According to DFT-r2SCAN, a neutral Pd-on-Ag antisite in PdAg2F6 in P-31m (27-atom cell) has a mean outward displacement of first-shell atoms from the defect site of -0.130 Å and a maximum atomic displacement in the host lattice of 0.201 Å.
At the DFT-r2SCAN level, neutral Cu_Sn (site 2 of 3) in Sn₆CuAu₃Ni₂ in P3̄m1, no. 164 (36-atom host supercell) shows a mean outward displacement of first-shell atoms from the defect site of -0.051 Å and a maximum atomic displacement in the host lattice of 0.127 Å.
According to DFT-r2SCAN, neutral Vac_In (site 3 of 5) in Ga₂In₅P₅As₂ in Imm2, no. 44 (28-atom host supercell) has a mean outward displacement of first-shell atoms from the defect site of -0.489 Å and a maximum atomic displacement in the host lattice of 1.210 Å.
At the DFT-r2SCAN level, neutral Ge_Si in Ge₂Si in C222₁, no. 20 (24-atom host supercell) shows a mean outward displacement of first-shell atoms from the defect site of 0.040 Å and a maximum atomic displacement in the host lattice of 0.075 Å.
According to r2SCAN+D3(BJ), a neutral S vacancy (site 2 of 4) in TiPt3S8 in P-3m1 (48-atom cell) has a mean outward displacement of first-shell atoms from the defect site of 0.015 Å and a maximum atomic displacement in the host lattice of 0.093 Å.
At the DFT-r2SCAN level, neutral Sc_Ir (site 1 of 3) in Ir₄ScSr₂Ge₃ in P4̄m2, no. 115 (30-atom host supercell) shows a mean outward displacement of first-shell atoms from the defect site of 0.172 Å and a maximum atomic displacement in the host lattice of 0.176 Å.
According to DFT-r2SCAN, a neutral Sr vacancy in Sr2RuFeO6 in C2/m (40-atom cell) has a mean outward displacement of first-shell atoms from the defect site of 0.086 Å and a maximum atomic displacement in the host lattice of 0.213 Å.
According to DFT-r2SCAN, neutral Vac_Rh (next to 12 Rh) in Rh₇Ru in Fm3̄m, no. 225 (32-atom host supercell) has a mean outward displacement of first-shell atoms from the defect site of -0.019 Å and a maximum atomic displacement in the host lattice of 0.019 Å.